Computed values

bare Mo(110), surface Mo atom (bonded to 10 Mo, and to C, O and Co of the adsorbate; 0.1 Å above the adsorbate-free surface's top heavy atom) beside the adsorbed product of the step Co(C5H5)(CO)* → Co(C5H5)* + CO* (earlier: CoCp(CO)2 dissociates at its bond to CO), coverage 0.89 per nm² by r²SCAN ΔSCF on r²SCAN+rVV10 geometries (remark: its lab check passed, but had no case like this; the product may have lower forms) → Fermi-referenced Mo 3d5/2 XPS binding energy calibrated to a single measured peak 227.87 eV, Mo 3d5/2 core-level shift with respect to the substrate line -0.02 eV, initial-state contribution to the substrate-referenced molybdenum 3d5/2 binding-energy shift 0.11 eV, relaxation contribution to the Mo 3d5/2 chemical shift with respect to the substrate peak -0.13 eV